1. ilmenite nickel titanium oxide (space group R-3), Sn-for-Ni substitution (SnNi), with 25% tin: hybrid DFT (HSE06) (remark: not the ground state) calculated largest energy gap near the Fermi level 2.421 eV, calculated HOMO-LUMO gap 2.421 eV, net μ_spin per cell 6 μB, maximum site-projected spin moment 1.755 μB